Q: What does DFT (r2SCAN) give for ordered CaTe0.25Se0.75 (11-20) (space group R3m)?
A: The IP is 5.23 eV.

Q: What does r²SCAN+rVV10 give for CuYBaS3 (130) (space group Cmcm)?
A: The IP is 4.05 eV.

Q: What does r²SCAN+rVV10 give for BeCd4Te5 (210) (space group I-4)?
A: The IP is 5.52 eV.

Task: estimate the r²SCAN+rVV10 result for Sc3YO6 (30-1) (space group P2_1/m).
Answer: IP 6.23 eV

Task: estimate the r²SCAN+rVV10 result for BeCd2Te3 (010) (space group Cc).
Answer: IP 5.56 eV

Q: What does r²SCAN+rVV10 give for BiSbTe3 (001) (space group P2_1/m)?
A: The IP is 5.38 eV.

Task: estimate the DFT (r2SCAN) result for the (11-20) surface of Mg8ZnN6 (space group P63/mcm).
Answer: IP 3.32 eV

Q: What does r²SCAN+rVV10 give for HfSe2S (001) (space group P2_1/m)?
A: The IP is 5.77 eV.

Task: estimate the DFT (r2SCAN) result for ordered In0.5Ga0.5As0.5P0.5 (11-20) (space group R3m).
Answer: IP 5.13 eV

Q: What does r²SCAN+rVV10 give for ordered Mg0.25Hg0.25Zn0.5S (102) (space group I-42m)?
A: The IP is 6.33 eV.

Q: What does DFT (r2SCAN) give for the (110) surface of Cd4OS3 (space group Pmn21)?
A: The IP is 6.54 eV.

Q: What does r²SCAN+rVV10 give for PbCa3Se4 (102) (space group Pmmm)?
A: The IP is 4.47 eV.

Task: estimate the DFT (r2SCAN) result for BeGeN2 (110) (space group I-42d).
Answer: IP 6.19 eV

Q: What does r²SCAN+rVV10 give for CdH4P2O4 (100) (space group C2/c)?
A: The IP is 6.34 eV.

Task: estimate the DFT (r2SCAN) result for defect chalcopyrite Al2ZnTe4 (100).
Answer: IP 5.52 eV

Q: What does r²SCAN+U give for Ta2NiMg2O8 (100) (space group C2/c)?
A: The IP is 5.81 eV.

Task: estimate the r²SCAN+rVV10 result for HfCaN2 (10-14) (space group R-3m).
Answer: IP 3.46 eV

Q: What does DFT (r2SCAN) give for La2S3 (30-1) (space group P2_1/m)?
A: The IP is 5.87 eV.

Task: estimate the DFT (r2SCAN) result for Be2ZnS3 (100) (space group Fdd2).
Answer: IP 6.62 eV

Q: What does DFT (r2SCAN) give for ordered HgSe0.5S0.5 (110) (space group P-4m2)?
A: The IP is 5.61 eV.

Q: What does r²SCAN+rVV10 give for Sr4N2Cl5 (011) (space group Immm)?
A: The IP is 4.68 eV.

In the lab, TlI (Cmcm) shows an ionisation energy of 5.6 eV (p-type).
Task: estimate the DFT (r2SCAN) result for CsCl-type TlI (321) (space group Pm-3m).
Answer: IP 5.74 eV

Task: estimate the DFT (r2SCAN) result for ordered In0.25Ga0.75N (010) (space group Cm).
Answer: IP 5.70 eV

Q: What does DFT (r2SCAN) give for the (100) surface of CrSbO4 (space group I41md)?
A: The IP is 6.52 eV.